ScOsGe (P-62m), (10-10) surface, 12.0 Å thick film / mBEEF (remark: doubtful: it includes the strain energy of another functional's geometry) / surface formation energy: 2.23 J/m²
CoPt2 (I4/mmm), (1 1 0) surface, 9.6 Å thick film / GAM / density of states within about 0.2 eV of the Fermi energy: 1.219 states/eV per atom / spin polarization P close to the Fermi level: -64.58 % / maximum local spin moment: 2.209 μ_B
Al2Si2P3Br3 (P31m), two-dimensional structure, 3 monolayers / HSE06+D3 (remark: doubtful) / E_vac − E_VBM: 6.63 eV
Sr5AgZn4 (P4/mmm), (1 0 1) surface, 3.7 Å thick film / HISS / calculated band gap: 0.00 eV
Au8Sn2SiGeSb4 (C2/m) / DFT (PBEsol) (remark: doubtful: the cell and its end members may not have kept one structure) / E_mix (ref. Au4SnGeSb2 and Au4SnSiSb2, both Imma): 0.210 meV/atom
BaCo2Ga5 (Immm), (1 0 0) surface, 8.1 Å thick film / HSE06 hybrid DFT (remark: doubtful: it includes the strain energy of another functional's geometry) / surface formation energy: 1.14 J/m²
WVO4 (Pmn2_1), (0 1 0) surface, 9.4 Å thick film / rev-vdW-DF2+U / work function φ: 5.90 eV
Fr4RbBr5 (Immm), (0 1 0) surface, 3.6 Å thick film / sX-LDA / E_vac − E_VBM: 6.25 eV
AuAgF6 (P312), neutral Ag interstitial, 24-atom cell / DFT (PBEsol) / calculated maximum gap around the Fermi energy: 0.322 eV / calculated E_LUMO − E_HOMO: 0.000 eV
CaTlTeI (R3m), two-dimensional structure, 2 monolayers / r2SCAN meta-GGA (remark: doubtful) / EA: 5.20 eV
Sc4IrCo2 (R-3m), neutral Co vacancy, 28-atom cell, from the pure elements / DFT-LDA (remark: doubtful: it includes the strain energy of another functional's geometry) / formation energy: 0.97 eV
Ti3GeO8 (P-4m2), neutral native oxygen interstitial (O_i), 48-atom host supercell / DD-RSH-CAM / calculated maximum gap around the Fermi energy: 5.096 eV / calculated E_LUMO − E_HOMO: 5.096 eV